Simulation summary

Crystal & Symmetry & Theory & Remark & Enthalpy of mixing ΔH_mix from the R3 end members Rb3BiF6 and K3BiF6 [meV atom⁻¹] \\
\hline
KRb2BiF6 & R3 & vdW-DF-cx & doubtful: the cell and its end members may not have kept one structure & 4.359 \\
rhombohedral K2RbBiF6 & R3, rhombohedral & hybrid DFT (HSE06) & doubtful: it includes the strain energy of another functional's geometry & 0.506 \\